Simulation summary

Within PBEsol, the rhombohedral AlIn₄Sb₅ (112̄0) surface (R3m) (9.1 Å thick film) is found to have an electron affinity (EA) of 3.93 eV. Within HSE06, a V_Pt⁰ center in a sheet of PtSe₂ (supercell size: 36 atoms) is found to have a valence band maximum below the vacuum level of 5.70 eV. Within LDA, the α-GeTe (112̄0) surface (8.5 Å thick film) is found to have an electron affinity (EA) of 4.28 eV. In the lab, GeTe (R3m) shows an electron affinity of 4.2 eV (2e+20 carriers per cm³, from Al-Al2O3-GeTe junction, tunnelling). Within PET-OMat-S (machine-learned potential), rhombohedral SnGe (R3m) is found to have an E_form of 0.09 eV atom⁻¹. A film, in (001) orientation, of Ta₂HfC₃ (~10 Å slab cut parallel to {110} of the cubic parent structure, with Nb occupying the outermost Ta sites) was studied in PBE, where its electronic density of states near the Fermi level (within about 0.2 eV) equals 0.359 states/eV per atom. monoclinic InAlB₄N₃P₃ (Cm) was studied in PBEsol, where its electronic density of states near the Fermi level (within about 0.4 eV) equals 0.132 states/eV per atom. The (111) surface of Nb (Im-3m) (6.6 Å film) was studied in LDA, where its mean nearest-neighbor separation equals 2.638 Å, its z_max − z_min of the slab's atomic positions equals 4.958 Å and its smallest interatomic separation equals 2.479 Å. the rhombohedral InGaN₂ (112̄0) surface (R3̄m) (4.8 Å thick film) was studied in PBE+D3(BJ), where its work function φ equals 4.54 eV. Within rVV10, a two-dimensional crystal of tetradymite-type Sb₂SeTe₂ (3L) is found to have a cleavage energy Ecl of 0.43 J/m^2. Within PBE, a V_O⁰ center (next to 3 Cd and 1 Mg) in trigonal ZnCdMg₂O₄ (P3m1) (supercell size: 32 atoms) is found to have a calculated maximum bandgap in the neighbourhood of the Fermi energy of 1.287 eV and a calculated gap between the highest occupied and lowest unoccupied levels of 1.287 eV. Within PBE+D3(BJ), a two-dimensional crystal of orthorhombic CrI₂ (Cmc2₁) (2L) is found to have a magnetic moment per atom of 1.33 μ_B/atom. Within PBE+D3(BJ), a two-dimensional crystal of monoclinic SnTaZrS₆ (Cm) (2L) is found to have a cleavage energy Ecl of 0.43 J/m^2. Within PBE, the chalcopyrite InCuSe₂ (110) surface (8.2 Å thick film) is found to have an electron affinity (EA) of 4.08 eV. In experiments on InCuSe2 (I-42d), the electron affinity is 4.58 eV. the WC-type VN (112̄0) surface (9.5 Å thick film) was studied in WC, where its work function φ equals 3.85 eV. In the lab, VN (Fm-3m) shows a work function of 2.75 eV (thermionic emission). Within revPBE, In2NAs (P3m1) is found to have an electronic density of states near the Fermi level (within about 0.2 eV) of 0.185 states/eV per atom. A film, in (0001) orientation, of TaGe₂ (ca. 9 Å thick) was studied in PBEsol, where its work function φ equals 4.40 eV.